First-principles data

the study of doping limits (r2SCAN, against HSE06's band edges) gives CdAl4As4S (space group R3m) an n-type Fermi-level limit below EC of 0.56 eV, an EF − EV at the p-type doping limit of 0.46 eV and a lesser of the p-type doping limit above EV and the n-type doping limit below EC of 0.46 eV. r2SCAN+rVV10 gives FeTeSe (space group P2_13) a density of 8.05 g/cm^3, a formation energy ΔEcp relative to the most competing phases of 87 meV atom⁻¹ and an E_coh of 3.55 eV per atom.